PBEsol + Boltzmann transport run on bcc W(100) with one adsorbed Ti atom per cell, 161 Å² surface cell (remark: the same calculation in r2SCAN missed its lab check; the bare face reconstructs in this cell) finished: non-specularity 1 − p of electron scattering (0 if specular) = 0.657, (ρ − ρ_bulk)·d per surface of a thick film = 11.38 μΩ cm nm, cross section for diffuse scattering per defect = 28.6 Å², defect-induced increase in the resistivity-thickness product, scaled to a defect density of 1 nm⁻² = 4.94 μΩ cm nm
PBEsol + Boltzmann transport run on Al-terminated CsCl-type NiAl(111) roughened by 0.5 monolayer of its own atoms on random lattice sites, mean over 2 configurations, 128 Å² surface unit cell (remark: the same calculation in r2SCAN missed its lab check on pure metals) finished: non-specularity 1 − p of electron scattering (0 if specular) = 0.779, (ρ − ρ_bulk)·d per surface of a thick film = 12.19 μΩ cm nm
LAK + Boltzmann transport run on fcc Ir(100) with one adsorbed O atom per cell, 118 Å² surface cell (remark: the same calculation in r2SCAN missed its lab check) finished: non-specularity 1 − p of electron scattering (0 if specular) = 0.442, (ρ − ρ_bulk)·d per surface of a thick film = 3.32 μΩ cm nm, cross section for diffuse scattering per defect = 20.8 Å², defect-induced increase in the resistivity-thickness product, scaled to a defect density of 1 nm⁻² = 1.56 μΩ cm nm
PBEsol + Boltzmann transport run on bcc Mo(100) with one adsorbed N atom per cell, 159 Å² surface cell (remark: the same calculation in r2SCAN missed its lab check; the bare face reconstructs in this cell) finished: non-specularity 1 − p of electron scattering (0 if specular) = 0.727, (ρ − ρ_bulk)·d per surface of a thick film = 8.90 μΩ cm nm, cross section for diffuse scattering per defect = 16.4 Å², defect-induced increase in the resistivity-thickness product, scaled to a defect density of 1 nm⁻² = 2.01 μΩ cm nm